Simulation summary

We ran DD-r2SCAN on interstitial Mo in monoclinic HfO2 (P21/c) (net spin 1 μB at charge +5 and 2 μB at charge +4) (remark: the spin is unsure; an unsure charge correction) and found that its configuration coordinate displacement ΔQ for the +5/+4 transition is 1.96 amu^½ Å and its maximum atomic displacement between charge states +5 and +4 is 0.10 Å.
We ran HSE06 on the vacancy–Ge complex (V_Si–Ge_Si) in diamond cubic silicon (#227) (μ_tot(q = +2) = 0 μB, μ_tot(q = +1) = 1 μB) and found that its configuration coordinate displacement ΔQ for the +2/+1 transition is 3.77 amu^½ Å and its maximum atomic displacement between charge states +2 and +1 is 0.33 Å.
We ran DD-r2SCAN on Mg on Si's site in beta-Si3N4 (P63/m) (net spin 2 μB at charge 0 and 1 μB at charge -1) and found that its configuration coordinate displacement ΔQ for the 0/-1 transition is 1.12 amu^½ Å and its maximum atomic displacement between charge states 0 and -1 is 0.10 Å.
We ran r²SCAN on the vacancy–P complex (V_O–P_Si) in alpha-quartz silicon dioxide (#154) (total spin moment of 1 μB in the 0 charge state and 0 μB in the -1 charge state, with a metastable structure in the -1 charge state) and found that its configuration coordinate displacement ΔQ for the 0/-1 transition is 2.65 amu^½ Å and its maximum atomic displacement between charge states 0 and -1 is 0.31 Å.
We ran r²SCAN on a Be atom occupying an In lattice site (Be_In) in bixbyite indium(III) oxide (at the In site with 6 O neighbors (average distance 2.19 Å), spin moment 1 μB in the 0 charge state and 0 μB in the -1 charge state) (remark: the same atoms are lower as another defect) and found that its configuration coordinate displacement ΔQ for the 0/-1 transition is 2.40 amu^½ Å and its maximum atomic displacement between charge states 0 and -1 is 0.14 Å.
We ran HISS on the vacancy–Sc complex (V_Ga–Sc_Ga) in wurtzite gallium(III) nitride (μ_tot(q = 0) = 3 μB, μ_tot(q = -1) = 2 μB) (remark: the spin is unsure) and found that its configuration coordinate displacement ΔQ for the 0/-1 transition is 2.03 amu^½ Å and its maximum atomic displacement between charge states 0 and -1 is 0.13 Å.
We ran r²SCAN on a Ti interstitial defect (Tiᵢ) in 4H-silicon carbide (μ_tot(q = +3) = 1 μB, μ_tot(q = +2) = 2 μB) and found that its configuration coordinate displacement ΔQ for the +3/+2 transition is 0.97 amu^½ Å and its maximum atomic displacement between charge states +3 and +2 is 0.10 Å.
We ran DD-r2SCAN on P on O's site in α-Al2O3 (R-3c) (net spin 0 μB at charge +1 and 1 μB at charge 0) and found that its configuration coordinate displacement ΔQ for the +1/0 transition is 3.86 amu^½ Å and its maximum atomic displacement between charge states +1 and 0 is 0.61 Å.
When a S atom occupying an O lattice site (S_O) in monoclinic zirconium dioxide (#14) (at the O site with 3 Zr neighbors (average distance 2.09 Å), spin moment 0 μB in the +4 charge state and 1 μB in the +3 charge state) is calculated with r²SCAN (remark: it has rearranged away from the named sites; one charge is never the lowest (negative U)), the configuration coordinate displacement ΔQ for the +4/+3 transition is 4.97 amu^½ Å and the maximum atomic displacement between charge states +4 and +3 is 0.62 Å.
When Ga on Hf's site in HfZrO4 (Pc) (net spin 2 μB at charge +1 and 1 μB at charge 0, in a metastable form at charge +1) is calculated with HSE06 (remark: the same atoms are lower as another defect), the configuration coordinate displacement ΔQ for the +1/0 transition is 3.16 amu^½ Å and the maximum atomic displacement between charge states +1 and 0 is 0.16 Å.
We ran HSE06 on interstitial H near the interface of amorphous Al2O3 on amorphous InGaZn4O7 (1.5 Å into the amorphous Al2O3 from interface 2, bonded to 1 O at charge +1, bonded to 2 In at charge -1) (remark: one site in one model; one charge is only metastable; its depth differs with its charge; this method missed its lab check; includes rebonding) and found that its configuration coordinate displacement ΔQ for the +1/-1 transition is 13.7 amu^½ Å.
When a Rh atom occupying a Ga lattice site (Rh_Ga) in IGZO (#10) (cation-ordered cell, M = 2 μB at charge 0, M = 1 μB at charge -1) is calculated with HISS, the configuration coordinate displacement ΔQ for the 0/-1 transition is 3.33 amu^½ Å and the maximum atomic displacement between charge states 0 and -1 is 0.19 Å.
We ran HISS on a C atom occupying an O lattice site (C_O) in beta-gallium(III) oxide (at the O site with 3 Ga neighbors (average distance 1.91 Å), spin moment 0 μB in the +4 charge state and 1 μB in the +3 charge state, with the +4 charge state in a metastable structure) (remark: it has rearranged away from the named sites; one charge is never the lowest (negative U); an unsure charge correction) and found that its configuration coordinate displacement ΔQ for the +4/+3 transition is 3.06 amu^½ Å and its maximum atomic displacement between charge states +4 and +3 is 0.20 Å.
When an N vacancy near the interface of Al₀.₅Ga₀.₅N strained in-plane to the GaN(0001) lattice (interface 1: Ga-polar GaN(0001) in contact with Al₀.₅Ga₀.₅N, site 1.0 Å into Al₀.₅Ga₀.₅N with 1 Al and 3 Ga neighbours) is calculated with HSE06 (remark: one site in one model; this method missed its lab check), the configuration coordinate displacement ΔQ for the +3/+1 transition is 7.4 amu^½ Å.
When interstitial H near the interface of SiO2 on the polar faces of 4H-SiC (4.7 Å into the 4H-SiC from interface 2, the C face, (000-1), of 4H-SiC against SiO2, bonded to 1 C + 1 Si at charge +1, bonded to 3 Si at charge -1) is calculated with HSE06 (remark: one site in one model; this method missed its lab check; includes rebonding), the configuration coordinate displacement ΔQ for the +1/-1 transition is 3.4 amu^½ Å.
When a Si dangling bond (backed by three O) near the interface of SiO2 on Si(001) under 1.5% biaxial tension (a-SiO₂ side of interface 2, d = 3.6 Å) is calculated with HSE06 (remark: one site in one model; one charge is only metastable; this method missed its lab check), the configuration coordinate displacement ΔQ for the +1/0 transition is 3.3 amu^½ Å.